Simulation summary

formula & symmetry & functional & result \\
\hline
monoclinic Rb$_{2}$InAlS$_{4}$ & #10 & GGA-PBEsol & directional harmonic mean hole mass ⟨1/m$_{h}$*⟩⁻¹ 0.731 mₑ; shear modulus (VRH average) 27.61 GPa; VRH-averaged elastic modulus E 70.46 GPa; Poisson's ratio (Voigt–Reuss–Hill average) 0.276; polycrystalline longitudinal sound velocity 4.741 km/s \\
tetragonal RbMgP & #129 & r²SCAN & directional harmonic mean hole mass ⟨1/m$_{h}$*⟩⁻¹ 0.766 mₑ \\